Simulation summary

Q: What does ωB97M-V//ωB97X-D3(BJ) give for gaseous AlMe(OSiMe3) (name: methyl(trimethylsiloxo)aluminium) (remark: not checked against measurements)?
A: The vertical ionization energy is 7.07 eV, the adiabatic ionization energy (the cation is rearranged) is 6.03 eV, the vertical electron affinity is 0.87 eV, the adiabatic electron affinity is 1.22 eV and the anion vertical detachment energy is 1.55 eV.

Q: What does B2GP-PLYP-D3(BJ)//ωB97X-D3(BJ) give for gaseous FSO3H (name: fluorosulfonic acid)?
A: The vertical ionization energy is 13.00 eV and the adiabatic ionization energy is 12.15 eV.

Q: What does CCSD(T)//ωB97X-D3(BJ) give for gaseous MoCl2Br (name: bromodichloromolybdenum) (remark: not checked against measurements)?
A: The vertical ionization energy is 8.99 eV, the adiabatic ionization energy is 8.86 eV, the vertical electron affinity is 1.87 eV, the adiabatic electron affinity is 2.58 eV and the anion vertical detachment energy is 3.15 eV.

Task: estimate the B2GP-PLYP-D3(BJ)//ωB97X-D3(BJ) result for gaseous HfF2(OH)2 (name: difluorodihydroxohafnium) (remark: not checked against measurements).
Answer: vertical ionization energy 12.20 eV and adiabatic ionization energy 11.51 eV

Q: What does PBE0-D3(BJ)//ωB97X-D3(BJ) give for gaseous Rh(MeCp)2 (name: bis(methylcyclopentadienyl)rhodium) (remark: not checked against measurements)?
A: The vertical ionization energy is 4.75 eV and the adiabatic ionization energy is 4.51 eV.

Task: estimate the ωB97M-V//ωB97X-D3(BJ) result for gaseous ZrCl3(NH2) (name: amidotrichlorozirconium) (remark: not checked against measurements).
Answer: vertical ionization energy 10.49 eV, adiabatic ionization energy 9.77 eV, vertical electron affinity 0.57 eV, adiabatic electron affinity 1.10 eV and anion vertical detachment energy 1.67 eV

Q: What does CCSD(T)//ωB97X-D3(BJ) give for gaseous SiMe2(vinyl) (name: dimethyl(vinyl)silicon) (remark: not checked against measurements)?
A: The vertical ionization energy is 7.09 eV, the adiabatic ionization energy is 6.18 eV, the vertical electron affinity is 0.51 eV, the adiabatic electron affinity is 1.06 eV and the anion vertical detachment energy is 1.55 eV.

Q: What does PBE0-D3(BJ)//ωB97X-D3(BJ) give for gaseous SeH(iPr) (name: hydrido(isopropyl)selenium)?
A: The vertical ionization energy is 8.62 eV.

Task: estimate the CCSD(T)//ωB97X-D3(BJ) result for gaseous dmae (name: 2-dimethylaminoethoxyl radical) (remark: not checked against measurements).
Answer: vertical ionization energy 8.33 eV, adiabatic ionization energy (the cation is rearranged) 4.75 eV, vertical electron affinity 1.60 eV and anion vertical detachment energy 2.07 eV

Q: What does ωB97M-V//ωB97X-D3(BJ) give for gaseous Bi(NMe2) (name: (dimethylamido)bismuth) (remark: not checked against measurements; a ground state's spin is unsure; spin-contaminated)?
A: The vertical ionization energy is 7.00 eV.

Task: estimate the CCSD(T)//ωB97X-D3(BJ) result for gaseous SF3Br (name: bromotrifluorosulfur) (remark: not checked against measurements).
Answer: vertical ionization energy 11.82 eV, vertical electron affinity 0.95 eV, adiabatic electron affinity 2.41 eV and anion vertical detachment energy 3.63 eV

Q: What does r2SCAN-D4//ωB97X-D3(BJ) give for gaseous HfH(NMe2) (name: (dimethylamido)hydridohafnium) (remark: not checked against measurements; the spin-orbit correction may lower a closed shell slightly too much)?
A: The vertical ionization energy is 6.46 eV, the adiabatic ionization energy is 6.15 eV, the vertical electron affinity is 0.23 eV and the adiabatic electron affinity is 0.29 eV.

Q: What does r2SCAN-D4//ωB97X-D3(BJ) give for gaseous SnMe3(OSiH3) (name: trimethyl(siloxo)tin) (remark: not checked against measurements)?
A: The vertical ionization energy is 9.10 eV and the adiabatic ionization energy is 8.66 eV.

Task: estimate the B2GP-PLYP-D3(BJ)//ωB97X-D3(BJ) result for gaseous TiCl3 (name: titanium trichloride).
Answer: vertical ionization energy 8.96 eV

Q: What does PBE0-D3(BJ)//ωB97X-D3(BJ) give for gaseous CH3Cl (name: chloromethane)?
A: The vertical ionization energy is 11.18 eV and the adiabatic ionization energy is 11.01 eV.

Q: What does B2GP-PLYP-D3(BJ)//ωB97X-D3(BJ) give for gaseous WS (name: tungsten monosulfide) (remark: not checked against measurements; includes a large, rough spin-orbit shift; a ground state's spin is unsure; spin-contaminated)?
A: The vertical ionization energy is 7.54 eV and the adiabatic ionization energy is 7.52 eV.